Calculated properties

At the DFT (PBEsol) level, As4 In6 P1 Sb1 [#156] (remark: without LO-TO splitting) shows a highest-frequency Γ mode without LO–TO splitting of 299 1/cm.

At the MACE-MPA-0 (machine-learned potential) level, CsAuTe [Cmcm] (remark: without LO-TO splitting) shows a highest-frequency Γ mode without LO–TO splitting of 200 1/cm.

At the DFT (PBEsol) level, Ge1 Si1 Sn2 [#156] (remark: without LO-TO splitting) shows a highest-frequency Γ mode without LO–TO splitting of 424 1/cm.

According to DFT (PBEsol), Cu1 Hf4 Pt1 [#123] (remark: without LO-TO splitting) has a highest-frequency Γ mode without LO–TO splitting of 174 1/cm.

At the DFT-LDA level, As1 Cu3 Te4 [#215] (0.5 GPa) (remark: without LO-TO splitting) shows a highest-frequency Γ mode without LO–TO splitting of 213 1/cm.

According to DFT (PBEsol), Ir1 Ni1 Sn1 Ti1 [#119] (remark: doubtful: differences from other cells or methods may come from unequal k-meshes, smearings or other settings; without LO-TO splitting) has a highest-frequency Γ mode without LO–TO splitting of 256 1/cm.

According to HSE12, Ir3 Mn2 Rh1 Ta2 [#69] (remark: without LO-TO splitting) has a highest-frequency Γ mode without LO–TO splitting of 260 1/cm.

At the PET-OMat-S (machine-learned potential) level, Hg2 Mg4 Se1 Te5 [#156] (remark: without LO-TO splitting) shows a highest-frequency Γ mode without LO–TO splitting of 285 1/cm.

According to r2SCAN meta-GGA, Ni1 Ti2 W1 [#225] (uniaxial strain ∥ [001]: +0.5%) (remark: without LO-TO splitting) has a highest-frequency Γ mode without LO–TO splitting of 281 1/cm.

According to GFN1-xTB (tight binding), C1 Si6 Sn1 [#111] (remark: without LO-TO splitting) has a highest-frequency Γ mode without LO–TO splitting of 474 1/cm.

According to DFT (PBEsol), Be1 Mg4 S3 Te2 [#160] (remark: without LO-TO splitting) has a highest-frequency Γ mode without LO–TO splitting of 507 1/cm.

According to PET-MAD-S 1.6 (machine-learned potential), Al2 Ga1 N3 [#139] (5 GPa) (remark: without LO-TO splitting) has a highest-frequency Γ mode without LO–TO splitting of 730 1/cm.